Computed values

Formula; System; Theory; Remark; Result
P2 on the (0001) surface of ruthenium; -; rev-vdW-DF2; "this method missed its lab check; a pose with a barely broken bond is lower; some starts fell apart, so it may be short-lived"; formation energy with PH3(g) and H2(g) as reference states -3.60 eV
N on O's site in amorphous InGaZnO4 of low density (5.24 g/cm³); at an O site originally bonded to Ga at 1.80 Å, Ga at 1.87 Å, Zn at 1.95 Å, Fermi level at the conduction band minimum, against ½N2 and ½O2; DD-PBE0; "a learned potential made the glass; not checked against measurements, and a related check on crystals missed; one site in one model"; "formation energy in charge state +1 6.70 eV; formation energy in charge state -1 3.62 eV"
CH2C(O)O on the (211) surface of iridium; -; RPBE//rev-vdW-DF2; the same calculation in rev-vdW-DF2 missed its lab check; formation energy w.r.t. CH4(g) + H2O(g) + H2(g) 3.16 eV
CH2C(O)CHC(CH)O on the (111) surface of molybdenum; -; r²SCAN+rVV10//rev-vdW-DF2; the same calculation in rev-vdW-DF2 missed its lab check; formation energy w.r.t. CH4(g) + H2O(g) + H2(g) 3.71 eV
Al(N(CH3)3) adsorbed on Rh(111); -; RPBE//rev-vdW-DF2; the same calculation in rev-vdW-DF2 missed its lab check; formation energy relative to Al(s), CH4(g), NH3(g) and H2(g) 1.41 eV